DFT results

r²SCAN gives rhombohedral Ag4Zn4Sn3O12 (R3m) an atomic volume of 14 Å3/atom.
HSE gives orthorhombic KSrSiTe3 (Cmcm) a computed bandgap of 2.8 eV.